Calculated properties

crystal & symmetry & case & functional & remark & result & observed \\
\hline
orthorhombic F3 P1 & Ama2, no. 40 & at 8 GPa & HSE06+D3 & doubtful & mean electron mass 2.03 electron masses & - \\
L12 TaIr$_3$ & Pm$\bar{3}$m, no. 221 & - & MACE-MPA-0 (machine-learned potential) & - & bulk modulus 392 GPa & - \\
hexagonal PtAu$_{15}$ intermetallic & P$\bar{6}$m2, no. 187 & - & SevenNet-l3i5 (machine-learned potential) & - & shear modulus (Hill average) 19.37 GPa; Young's modulus (Hill average) 55.65 GPa; elastic constant C11 183.2 GPa; elastic constant C12 138.5 GPa; elastic constant C13 129.9 GPa; elastic constant C33 161.0 GPa & - \\
tetragonal ordered TiSi$_{0.5}$Ge$_{0.5}$O$_4$ & I$\bar{4}$m2, no. 119 & lattice fixed to that of Zr$_2$SiGeO$_8$ & TPSS & - & computed smallest direct gap 2.225 eV & - \\
CoPd3In2 & Cm & - & PBEsol & - & energy of formation -0.2 eV per atom & - \\
rhombohedral ordered Si$_{0.375}$Ge$_{0.625}$ & R3m, no. 160 & - & r2SCAN & - & density 4.277 g/cm³; mean distance to the nearest neighbour 2.401 Å; lattice constant a 3.946 Å; lattice constant c 38.64 Å; mean distance from the Si site to its 4 nearest neighbours 2.394 Å & - \\
trigonal Nb$_2$C (niobium carbide) & P$\bar{3}$m1, no. 164 & ε$_{biax}$ = +2.25% in the (10$\bar{1}$0) plane, all other strains zero & HSE06 & - & computed band gap 0.0 eV & unstrained NbC0.5 (alloy, orthorhombic): band gap = 0 eV (a metal, no gap) \\
monoclinic C1 Cl1 La1 N2 & P2$_1$/m, no. 11 & -1.2% equibiaxial strain in (001) & MACE-MPA-0 (machine-learned potential) & - & energy relative to the unstrained cell 3.327 meV/atom; mean in-plane stress, positive in tension -2.805 GPa & - \\